DFT results

VASP (HSE06, coarse mesh) run on AlIn3Sb4 at +1.6% strain finished: radiative recombination coefficient B = 1.17 10⁻¹⁰ cm³/s, log₁₀ C_n (direct Auger) = -28.42 cm⁶/s, height of the lowest side valley (X or L) = 0.416 eV
VASP (mBJ) run on InAs at +2% strain finished: radiative recombination coefficient B = 0.238 10⁻¹⁰ cm³/s, log₁₀ C_n (direct Auger) = -26.32 cm⁶/s, height of the lowest side valley (X or L) = 1.07 eV
VASP (HSE06, coarse mesh) run on GaInAs2 subjected to a strain of −1.2% finished: radiative recombination coefficient B = 1.30 10⁻¹⁰ cm³/s, log₁₀ C_n (direct Auger) = -29.50 cm⁶/s, log₁₀ C_hhe (direct) = -27.73 cm⁶/s, height of the lowest side valley (X or L) = 0.557 eV
golden rule on k·p from HSE with spin-orbit coupling, exact exchange interpolated by composition run on In2AsP as modeled finished: radiative recombination coefficient B = 0.587 10⁻¹⁰ cm³/s
VASP (mBJ) run on Ga3InAs4 subjected to a strain of +1% finished: radiative recombination coefficient B = 0.547 10⁻¹⁰ cm³/s, log₁₀ C_n (direct Auger) = -30.23 cm⁶/s, height of the lowest side valley (X or L) = 0.471 eV
golden rule on k·p from HSE with spin-orbit coupling, exact exchange interpolated by composition run on In2PSb subjected to a strain of −2% finished: radiative recombination coefficient B = 0.410 10⁻¹⁰ cm³/s
VASP (HSE06, coarse mesh) run on GaIn3As4 subjected to a strain of −1.15% finished: radiative recombination coefficient B = 0.651 10⁻¹⁰ cm³/s, log₁₀ C_n (direct Auger) = -28.29 cm⁶/s, height of the lowest side valley (X or L) = 0.575 eV
VASP (HSE06, coarse mesh) run on GaSb at +1.6% strain finished: radiative recombination coefficient B = 2.03 10⁻¹⁰ cm³/s, log₁₀ C_n (direct Auger) = -28.30 cm⁶/s, height of the lowest side valley (X or L) = 0.274 eV
golden rule on k·p from HSE with spin-orbit coupling, exact exchange interpolated by composition run on GaIn3As3Sb subjected to a strain of −1% finished: radiative recombination coefficient B = 0.303 10⁻¹⁰ cm³/s
VASP (HSE06, coarse mesh) run on AlGaIn2Sb4 as modeled finished: radiative recombination coefficient B = 1.13 10⁻¹⁰ cm³/s, log₁₀ C_n (direct Auger) = -29.23 cm⁶/s, height of the lowest side valley (X or L) = -0.0136 eV
golden rule on k·p from HSE with spin-orbit coupling, exact exchange interpolated by composition run on Ga3InSb4 at −0.8% strain finished: radiative recombination coefficient B = 0.805 10⁻¹⁰ cm³/s
VASP (HSE06, coarse mesh) run on GaInSb2 at −1.7% strain finished: radiative recombination coefficient B = 1.31 10⁻¹⁰ cm³/s, log₁₀ C_n (direct Auger) = -27.01 cm⁶/s, height of the lowest side valley (X or L) = 0.247 eV
VASP (HSE06, coarse mesh) run on GaIn3As3P at −2% strain finished: radiative recombination coefficient B = 0.939 10⁻¹⁰ cm³/s, log₁₀ C_hhe (direct) = -28.41 cm⁶/s, height of the lowest side valley (X or L) = 0.419 eV
VASP (mBJ) run on Ga4As3Sb at +1% strain finished: radiative recombination coefficient B = 0.435 10⁻¹⁰ cm³/s, log₁₀ C_n (direct Auger) = -30.12 cm⁶/s, height of the lowest side valley (X or L) = 0.338 eV
golden rule on k·p from HSE with spin-orbit coupling, exact exchange interpolated by composition run on GaIn3Sb4 subjected to a strain of −0.5% finished: radiative recombination coefficient B = 0.518 10⁻¹⁰ cm³/s